DFT results

## Hf2NbZn6 in P6/mmm, hexagonal
r2SCAN meta-GGA results
intraband plasma frequency: 3.54 eV
Fermi velocity vF (rms): 3.63 ×10⁵ m/s
ρ0λ product: 15.2 ×10⁻¹⁶ Ω m²
ħω_p,min: 3.08 eV
maximum plasma frequency: 4.30 eV
ρ0λ along the best axis: 10.5 ×10⁻¹⁶ Ω m²

## Ba4ZnIn in P4/mmm
r²SCAN+rVV10 results
(ρλ)_max (worst transport axis): 136 ×10⁻¹⁶ Ω m²
degree of spin polarization of the current: -5 %

## Rb2NaCu2Br6 in C2/m
HSE06 hybrid DFT results
calculated band gap: 0.00 eV

## BiSn in C2/m, monoclinic
r²SCAN+rVV10 results
interband part of Im ε(ω) at a photon energy of 0.5 eV: 123
interband part of Im ε(ω) at a photon energy of 0.75 eV: 84
interband part of Im ε(ω) at a photon energy of 1 eV: 51
interband part of Im ε(ω) at a photon energy of 1.25 eV: 38
interband part of Im ε(ω) at a photon energy of 1.5 eV: 29
interband part of Im ε(ω) at a photon energy of 2 eV: 15

## Cl8SrThTl2 in Pmmm, orthorhombic
r²SCAN+rVV10 results
density-of-states mass of conduction electrons: 9.5 m_e
NC (300 K): 7.3e+20 cm⁻³
CB1–CB2 separation: 0.08 eV
hole mass: 1.3 m_e
hole DOS mass mdh: 1.5 m_e
NV (300 K): 4.8e+19 cm⁻³

## Mn3NNb3 in I41md, tetragonal
r2SCAN meta-GGA results
magnetic moment per atom: 0.39 Bohr magnetons per atom

## Cu4Si2Sr in Cmmm, orthorhombic
r2SCAN meta-GGA results
spectral extent of optical hyperbolicity: 0.00 eV
average interband contribution to Im(ε) in the 800–2500 nm range: 15

## MnAu14In in Amm2
r2SCAN meta-GGA results
electronic density of states N(EF) with SO coupling: 0.30 per eV per atom

## Ni2IrCu2Zn2 in C2/m
r2SCAN meta-GGA results
formation energy: -0.08 eV per atom

## Ca3GaP3 in Pnma
r2SCAN meta-GGA results
valence-band separation Ev1 − Ev2: 0.02 eV

## In2La8Rh in C2/m, monoclinic
r2SCAN meta-GGA results
mean Bader basin volume V_Bader of La: 29.5 Å³
mean Bader basin volume V_Bader of Rh: 31.9 Å³
mean Bader basin volume V_Bader of In: 40.1 Å³

## Al2GaTi9 in P4/mmm, tetragonal
r2SCAN meta-GGA results
volume-normalized absorption cross section of a small nanosphere in water (400–700 nm): 14 μm²/μm³
volume-normalized absorption cross section of a small nanosphere in water (700–1350 nm): 4.9 μm²/μm³

## La6Se5 in C2/m, monoclinic
r²SCAN+rVV10 results
remark: metallic, and in good metals electrons carry most of the heat
Pugh's ratio B/G: 2.07
longitudinal sound velocity: 4.14 km s⁻¹
vt: 2.24 km s⁻¹
average sound velocity: 2.50 km s⁻¹
Debye temperature θD: 239 K
theoretical minimum κL: 0.50 W/(m K)

## Cs2OSeCl4 in Cmcm
r²SCAN+rVV10 shifted to the HSE06 gap results
refractive index na at 589 nm: 2.06
refractive index along the b axis at 589 nm: 1.73
refractive index n in the crystallographic c direction at λ = 589 nm: 2.04

## CuPtS2 in Pmna, orthorhombic
r2SCAN meta-GGA results
Cu 3d orbital occupancy per atom: 9.5
centre of gravity of the occupied Cu 3d states with respect to the Fermi energy: -2.97 eV
Pt 5d orbital occupancy per atom: 8.7
centre of gravity of the occupied Pt 5d states with respect to the Fermi energy: -3.12 eV
S 3p orbital occupancy per atom: 4.6
centre of gravity of the occupied S 3p states with respect to the Fermi energy: -4.47 eV

## AlCu4 in I4/m, tetragonal
r2SCAN meta-GGA results
volume: 11.9 Å³ per atom

## KAlSi3O8 in P-1
r2SCAN meta-GGA results
slope of Eg versus pressure: 52.4 meV/GPa
calculated slope of Eg versus the natural logarithm of volume: -3.10 eV
calculated volume deformation potential of the minimum direct band gap: -3.29 eV
K: 59.2 GPa
experiment: bulk modulus = 55.4 GPa (microcline, 298 K, adiabatic, Voigt-Reuss-Hill average)

## CoK2O4Pb in I-4, tetragonal
r²SCAN+U results
magnetic Curie temperature: 13 K
magnetic transition temperature (MFA): 16 K
paramagnetic Curie temperature θp: 16 K
spin-wave bandwidth: 5.7 meV
Dsw: 15 meV Å²
A_exch: 0.13 pJ/m

## Hf2IrGa2 in P4/mnc
r2SCAN meta-GGA results
(ρλ)_max (worst transport axis): 111 ×10⁻¹⁶ Ω m²

## As4Ca2Pd3Ti in P-4m2, tetragonal
r2SCAN meta-GGA results
(ρλ)_max (worst transport axis): 410 ×10⁻¹⁶ Ω m²
degree of spin polarization of the current: 4 %

## EuNaO7P2 in P21/c, monoclinic
r2SCAN meta-GGA results
electric field gradient Vzz at Na: 0.93 ×10²¹ V/m²
Na-site field-gradient asymmetry parameter: 0.63
modulus of the sodium nuclear quadrupole coupling e²Qq/h: 2.33 MHz
highest zero-field quadrupole resonance frequency of the Na nuclei: 1.24 MHz

## AlPtYZn2 in Imm2, orthorhombic
r2SCAN meta-GGA results
DOS at the Fermi level: 0.48 per eV per atom

## Ga4La3Zn4 in Immm, orthorhombic
r2SCAN meta-GGA results
reflectance at a wavelength of 450 nm: 49 %
reflectance at a wavelength of 550 nm: 51 %
reflectance at a wavelength of 633 nm: 50 %
reflectance at a wavelength of 650 nm: 50 %

## C10H12N2O2 in P-1, triclinic
r²SCAN+rVV10 results
convex hull distance ΔE_hull: 220 meV per atom
E_coh: 4.80 eV per atom
calculated density: 1.44 g cm⁻³

## Mo6Ta5Zr in Immm, orthorhombic
r2SCAN meta-GGA results
(ρλ)_max (worst transport axis): 8.35 ×10⁻¹⁶ Ω m²

## Na3PrTe6Y2 in C2/m, monoclinic
r²SCAN+rVV10 shifted to the HSE06 gap results
remark: 4f levels left out
calculated absorption onset relative to the band gap: 1.00 eV
E_onset (direct absorption, α = 10/μm): 2.88 eV
direct absorption coefficient at 589 nm: 0.00 per μm
photovoltaic efficiency limit of a 0.5 μm film from direct optical transitions: 5.1 %

## La4Ni in I4/m, tetragonal
r2SCAN meta-GGA results
spectral extent of optical hyperbolicity: 0.00 eV
average interband contribution to Im(ε) in the 800–2500 nm range: 49

## AuBr2CsF in I4/mmm, tetragonal
r²SCAN+rVV10 shifted to the HSE06 gap results
long-wavelength limit of the optical refractive index n∞: 4.97
electronic contribution to the dielectric constant: 24.7
optical birefringence (λ → ∞): 4.133
birefringence (λ = 589 nm): 1.117
E_onset (direct absorption, α = 1/μm): 0.45 eV
calculated absorption onset relative to the band gap: 0.02 eV

## C5H9EuN2O8 in C2221
r²SCAN+rVV10 results
calculated density: 2.36 g cm⁻³

## Ge2Nb2ScY in P4mm, tetragonal
r2SCAN meta-GGA results
volume: 20.2 Å³ per atom

## Zr4Ni3Al16 in P4/mmm
r2SCAN meta-GGA results
remark: metallic, and in good metals electrons carry most of the heat
Pugh's ratio B/G: 1.89
longitudinal sound velocity: 6.81 km s⁻¹
vt: 3.80 km s⁻¹
average sound velocity: 4.23 km s⁻¹
Debye temperature θD: 498 K
theoretical minimum κL: 1.3 W/(m K)

## Ba8Cu2Ni in C2/m, monoclinic
r²SCAN+rVV10 results
calculated density: 4.04 g cm⁻³